Computed values

formula & symmetry & method & remark & formation enthalpy [eV/atom] \\
\hline
Nb$_5$C$_2$N$_3$ & R$\bar{3}$m, rhombohedral & WC & doubtful: it includes the strain energy of another functional's geometry & -0.98 \\